{"formula": "silicon", "sg": "Fd-3m", "case": "Sb_Si at a 60-degree perfect dislocation, Burgers vector 1/2⟨110⟩, line along ⟨110⟩, glide plane (111), core structure: glide set, with a 5/7 ring and its core atoms paired along the line, one defect per 15.4 Å of line", "xc": "DFT-r2SCAN", "dNN(Sb), bulk, q = +1 [Å]": 2.56, "Löwdin charge of Sb in the bulk, charge state +1 [e]": 0.34}